Simulation summary

| Crystal | Space group | Case | Functional | Remark | Result |
|---|---|---|---|---|---|
| C diffusion along the coincidence interface of Rh(111) with β-Si3N4(0001) | - | matched at 25:3 surface cells, rotated by 30°, Si3N4 strained by 2% and 2% | RPBE | the same calculation in r2SCAN missed its lab check; an idealized interface | energy of the substitutional C above the most stable state of C there 0.45 eV; energy of the interstitial C above the most stable state of C there 0.00 eV |
| aqueous conversion of [Bi(OH)2(H2O)4]⁺ (roughly octahedral, singlet) to [Bi(OH)2(H2O)2]⁺ (seesaw, singlet) | - | water gained or lost referenced to the liquid | r2SCAN-D4/SMD//B3LYP-D4 with no outer waters | not checked against measurements | standard Gibbs energy change at 25 °C -12.7 kJ/mol |
| gaseous AlH2(OtBu) | - | name: (tert-butoxo)dihydridoaluminium | binary-encounter-Bethe (BEB) theory on Hartree-Fock orbitals with an ωB97M-V threshold | not checked against measurements | electron-impact ionization rate coefficient (Maxwellian electrons, kT = 2 eV) 2.4e-16 m³/s; electron-impact ionization rate coefficient (Maxwellian electrons, kT = 3 eV) 2.3e-15 m³/s; electron-impact ionization rate coefficient (Maxwellian electrons, kT = 5 eV) 1.7e-14 m³/s; electron-impact ionization rate coefficient (Maxwellian electrons, kT = 10 eV) 9.8e-14 m³/s |
| perovskite (SrTiO3)_8 cell with Al occupying 1 and Nb occupying 1 of the Ti positions | - | most stable of the arrangements considered, mechanically free, symmetry Pm, pseudocubic a, b, c from shortest to longest | LDA | not checked against measurements; the cell is polar, so this may be a frozen ferroelectric's response; omits the quantum motion that keeps real SrTiO3 non-polar; includes local shifts around the defects | ionic polarization from formal charges 3.3 μC/cm² |
| CHC adsorbed on Ir(211) | - | in-plane cell area 1.09 nm² | rev-vdW-DF2 | - | mean formation energy per adsorbate (8.2 per nm², against CH4(g) and H2(g)) 2.58 eV; mean formation energy per adsorbate (9.1 per nm², against CH4(g) and H2(g)) 2.73 eV |
| CH2CHCCH adsorbed on Si-terminated IrSi(011) (axes b < a < c) | - | - | rev-vdW-DF2 | - | shortest bond from adsorbate C to surface Si 1.90 Å; shortest bond from adsorbate C to surface Ir 2.11 Å; C-H bond length within the adsorbate 1.10 Å; longest C-C bond length within the adsorbate 1.51 Å |
| Ti-doped monoclinic Hf0.5Zr0.5O2 (P21/c) with 6.25% of cation sites substituted | - | epitaxially strained to the (111) plane of the polar phase at +3% biaxial strain, in its own lowest-energy orientation, single Hf15Zr15Ti2O64 SQS | r2SCAN+rVV10 | not checked against measurements | mean static permittivity (at fixed strain) 21.5; static permittivity normal to the film (at fixed strain, with its long axis at about 55° to the film's normal, its twofold axis at about 55° to the film's normal and the normal within its obtuse angle) 21.8; mean optical permittivity 4.98; lowest principal static permittivity (at fixed strain) 17.0; middle principal static permittivity (at fixed strain) 22.6; highest principal static permittivity (at fixed strain) 24.9 |
| Rh2Si | Pnma | (110) surface, outer planes as cut: Si/Rh/Rh/Rh at depths of 0.0/0.2/0.6/0.8 Å, axes: 5.5 × 3.9 × 7.4 Å | rev-vdW-DF2 | not checked against measurements | surface energy 2.34 J/m² |
| chlorine interstitial defect in amorphous In-Ga-Zn oxide of metal composition In:Ga:Zn = 1:4:1 | - | where the charge -1 state is a chloride ion with Cl bound to one Ga at 2.32 Å and one In at 2.61 Å, Fermi energy at the conduction band edge, relative to half a Cl2 molecule | HSE06 | a learned potential made the glass; not checked against measurements; one site in one model; includes a lasting rearrangement of the glass | formation energy (charge -1) -1.70 eV |
| gas-phase dissociative electron attachment e⁻ + GaCl3(NCMe) → GaCl2(NCMe) + Cl⁻ | - | NCMe: acetonitrile | r2SCAN-D4//ωB97X-D3(BJ) | not checked against measurements | thermochemical threshold energy at 0 K 0.80 eV |
| interstitial H inside the layer in free-standing monolayer 2H-MoTe2 | - | - | HSE06 | not checked against measurements | formation energy when neutral (from H2 gas) 0.65 eV |
| amorphous indium gallium zinc oxide with an atomic ratio of In:Ga:Zn = 1:1:2 | - | O atom (bonded to 1 In and 3 Zn; 3.68 Å from the defect) at interstitial H (charge -1; as a hydroxyl; nearest metals In at 2.5 Å, In at 2.6 Å, Zn at 2.6 Å, Zn at 2.8 Å and In at 2.9 Å) | HSE06 on r2SCAN geometries | such values missed their lab check; a learned potential made the glass; metals trap two of the electrons, and in HSE06 such forms are almost never as stable as charge +1 | quadrupole coupling C_Q of ¹⁷O 4.84 MHz |
| SrTiO3 perovskite with 2 Ta on Ti sites and 1 strontium vacancy per 4 f.u. | - | most stable configuration found, fully relaxed, C2 symmetry, pseudocubic a ≤ b ≤ c | LDA | not checked against measurements; omits the quantum motion that keeps real SrTiO3 non-polar; includes local shifts around the defects | mean polar displacement of Ti along a 0.000 Å; mean polar displacement of Ti along b 0.000 Å; mean polar displacement of Ti along c 0.027 Å |
| [FeF2(H2O)4]+ in water | - | sextet state, octahedral geometry | ωB97M-V/SMD//B3LYP-D4 with no outer waters | - | intrinsic atomic orbital charge on Fe 1.97 e; mean intrinsic atomic orbital charge per F ligand -0.71 e; mean intrinsic atomic orbital charge per water ligand 0.11 e; intrinsic atomic orbital charge on the most positive H 0.445 e; spin population on Fe 4.35 |
| GaN | - | arsenic–hydrogen complex (As_N–H_i), charge +1, Cs symmetry, local vibrational mode: the highest of 4, mainly a stretch of N-H | PBEsol at r2SCAN's lattice | - | harmonic wavenumber (72-site cell, one k-point) 2916 cm-1 |
| dissociative ionization of gaseous Te(SiH3) to Te + SiH3⁺ + 2 e⁻ by electron impact | - | - | CCSD(T)//ωB97X-D3(BJ) | not checked against measurements | thermochemical threshold energy at 0 K 10.66 eV |
| transition state of the gas-phase oxidative addition Ir(acac)(CO) + NH3 → IrH(acac)(NH2)(CO) | - | singlet path; acac: acetylacetonate | ωB97X-D3(BJ) | - | magnitude of the imaginary frequency 1036 cm-1; total Hirshfeld charge on the first reactant's atoms 0.01 e |
| Al | Fm-3m | strained along the (110) plane normal, no lateral cell relaxation | r2SCAN | not checked against measurements; approximate; only a few wavevectors were tested | true stress at the first instability (by a soft phonon) 10.9 GPa; engineering tensile strain at the first instability 15.6 % |
| Co(CH2CHCH)(CO)3(a) → Co(CO)3(a) + CH2CHCH(a) at the Si-terminated CoSi2(111) surface | - | - | rev-vdW-DF2 | this method missed its lab check; further bonds break past the saddle | activation barrier from the adsorbed reactant 0.37 eV |
| HfZrO4 | Pc | carbon-for-oxygen substitution, polar orthorhombic phase, Hf and Zr in alternate (001) planes, charge -1, spin 1/2, on the O site with 2 Hf and 2 Zr at a mean 2.19 Å, about C1 symmetry, nucleus: O with 2 Hf at 2.13 to 2.23 Å and 2 Zr at 2.17 to 2.28 Å, 2.55 Å from the atom with the most spin | HSE06 | this charge is never the stable one | principal ¹⁷O hyperfine value (smallest in size) -14.1 MHz; principal ¹⁷O hyperfine value (middle in size) -14.2 MHz; principal ¹⁷O hyperfine value (largest in size) -39.6 MHz; core-polarization part of the isotropic ¹⁷O hyperfine coupling 6.46 MHz |
| nonstoichiometric wurtzite-type Zn0.67Mg0.33O in which 6.25% of the oxygen positions are left empty and uncompensated | - | stress-free, Zn32Mg16O45 SQS supercell, one configuration | r2SCAN | not checked against measurements | static permittivity perpendicular to c (at fixed strain) 8.27; static permittivity along c (at fixed strain) 9.31 |
| β-Si3N4(0001) with 6.0 NH2 and 6.0 NH per nm² | - | band of the antisymmetric C-H stretch of CH3 bonded to Si (2 modes per cell) at the reacting site after the step N-H* + SiMe2(NMe2)2 → N-SiMe(NMe2)2* + CH4, 1.5 nm² cell | PBEsol | the product may have lower forms | mean length of the stretching bonds 1.104 Å |
| TiC | Fm-3m | vacancy-mediated migration of platinum, occupying the C lattice site, associated with a missing C atom | PBEsol on r2SCAN geometries | not checked against measurements | solute-vacancy binding energy (positive if they attract) 0.31 eV |
| the gas-phase dissociation ZrH2Cl⁺ → ZrH2⁺ + Cl | - | - | ωB97M-V//ωB97X-D3(BJ) | not checked against measurements | dissociation energy at 0 K 4.73 eV |
| Cl-covered Si(001)-2×1 | - | reaction BH3(g) + Cl* → BH2* + HCl(g) (exchange with a surface group; the two bonds swap partners) at a surface Ge atom next to Si, 2.36 nm² cell | rev-vdW-DF2//r2SCAN+rVV10 | not checked against measurements | adsorption energy before reaction (negative if bound) -0.33 eV; reaction energy (from the separated reactants to the separated products) 0.35 eV; reaction energy (from the separated reactants to the adsorbed products, before desorption) -0.11 eV; desorption energy of the gaseous product 0.46 eV |
| one calcium atom on free-standing graphene with a six-atom hole (one ring) whose 6 rim atoms are replaced by oxygen | - | adatom at its binding site | r2SCAN+rVV10 | this method missed its lab check | distance from the sheet's mid-plane 0.00 Å |
| Pd2Si | P-62m | fluorine trapped by the palladium vacancy, most stable of the nonequivalent Pd vacancy sites, F neighboring 1 Si | r2SCAN | - | vibrational energy ħω of F in the fixed host (lowest of three modes) 21 meV; vibrational energy ħω of F in the fixed host (middle of three modes) 25 meV; vibrational energy ħω of F in the fixed host (highest of three modes) 59 meV |
| polar orthorhombic (Pca21) Hf0.5Zr0.5O2 with Gd on 6.25% of the cation sites and compensating vacancies on 1.56% of the O sites | - | (111) film at -1% biaxial strain, one quasi-random Hf15Zr15Gd2O63 cell | r2SCAN | not checked against measurements | mean static permittivity (at fixed strain) 23.1; static permittivity normal to the film (at fixed strain) 23.5; mean optical permittivity 4.82; static permittivity along the long axis a (at fixed strain) 20.0; static permittivity along b (at fixed strain) 24.4; static permittivity along the polar axis c (at fixed strain) 24.9 |
| silicon-doped Hf0.5Zr0.5O2 in the polar Pca2_1 phase, Si on 6.25% of cation sites | - | mechanically free, single Hf15Zr15Si2O64 SQS, monodomain, long axis as 1, polarization as 3, sign of P taken from the fluorite reference | LDA | not checked against measurements | piezoelectric constant e33 -1.65 C/m²; piezoelectric constant e31 -1.48 C/m²; piezoelectric constant e32 -1.50 C/m²; piezoelectric constant e15 -0.16 C/m²; piezoelectric constant e24 1.12 C/m² |
| a-SiO2 with an OH site density of 4.1 sites/nm² | - | reaction [C2H3O2]* + Ru(dmbd)(CO)3 → [C2H3O2]Ru(dmbd)(CO)2* + CO (Ru(dmbd)(CO)3 = tricarbonyl(2,3-dimethylbutadiene)ruthenium) at a full inhibitor layer of acetic acid (bound by AcOH + OH* → C2H3O2* + H2O; 3.4 per nm²), lateral cell area 1.45 nm², under 10 Pa of gas | transition-state theory on ωB97M-V//r2SCAN+rVV10 | not checked against measurements; an unconfirmed saddle; one patch of a glass that a learned potential made; the slab has a lower form; with estimated vibrations | Arrhenius activation energy of the reaction from the adsorbed state (250 °C) 1.67 eV; log10 of the rate constant of the reaction from the adsorbed state in s⁻¹ (250 °C) -1.9; log10 of the reverse rate constant in s⁻¹ (250 °C) 7.2; log10 of the reaction probability per collision (250 °C) -13.3 |
| titanium-doped HfO2 in the polar Pca2_1 phase, Ti on 6.25% of cation sites | - | epitaxially strained to the (111) plane of the polar phase at -3% biaxial strain, in its own lowest-energy orientation, single Hf30Ti2O64 SQS | LDA | not checked against measurements | energy relative to the polar Pca21 film -0.9 meV per formula unit |
| Ta2AlC MAX phase | P63/mmc | monocrystalline with (10-10) top facet, current flow in the plane of that facet and normal to [-12-10], zero surface specularity | r2SCAN + a Boltzmann size-effect model | not checked against measurements; its bulk resistivity comes from a calculation that missed its lab check | thin-film resistivity at 295 K (5 nm thick) 99.8 μΩ cm; thin-film resistivity at 295 K (10 nm thick) 77.2 μΩ cm; thin-film resistivity at 295 K (20 nm thick) 64.4 μΩ cm |